formula; case; method; shortest center-to-ligand W-Cl distance [Å]; center-to-ligand d_max(W–Cl) [Å]; distance between W and N [Å]; narrowest Cl–W–Cl angle [degrees]; maximum Cl-W-Cl angle [degrees]; minimum Cl-W-N angle [degrees]
gaseous WCl5(NMe3)⁺; singlet, cation of: pentachloro(trimethylamine)tungsten; ωB97X-D3(BJ); 2.202; 2.249; 2.396; 88; 171; 82